| compound | symmetry | system | theory | upper cut-off frequency enclosing 50% of the integrated spectral thermal conductivity κ(ω) [cm⁻¹] | upper cut-off frequency enclosing 90% of the integrated spectral thermal conductivity κ(ω) [cm⁻¹] |
|---|---|---|---|---|---|
| barium iron ruthenium oxide (Ba4FeRuO8) | Cmmm | at T = 600 K | r2SCAN+U | 53 | 201 |
| NaNbO2F2 | P21/c | at 300 K | DFT (r2SCAN) | 58 | 529 |
| Mn7O12Si | I41/acd | at T = 300 K | r2SCAN+U | 53 | 197 |
| nickel titanium fluoride (NiTiF6) | R-3 | at T = 300 K | r2SCAN+U | 74 | 220 |
| soluble anhydrite (CaO4S) | P6422 | at T = 300 K | DFT (r2SCAN) | 62 | 179 |
| AgSSeY | P21 | at T = 300 K | DFT (r2SCAN) | 34 | 130 |
| cobalt aluminum chromium sulfide (CoAl2Cr3S8) | R3m | at T = 600 K | DFT (r2SCAN) | 61 | 143 |
| O12TeTl6 | R-3 | at T = 600 K | DFT (r2SCAN) | 36 | 270 |
| manganese scandium chromium oxide (MnSc2CrO6) | P21/c | at T = 600 K | r2SCAN+U | 88 | 339 |
| beryllium gallium aluminum selenide (BeGaAlSe4) | I-4 | at T = 600 K | DFT (r2SCAN) | 46 | 107 |
| P-Cu2MoS4 | - | at T = 300 K | r2SCAN+rVV10 | 53 | 127 |
| rubidium iron oxide (Rb3FeO3) | C2/m | at T = 300 K | r2SCAN+U | 37 | 277 |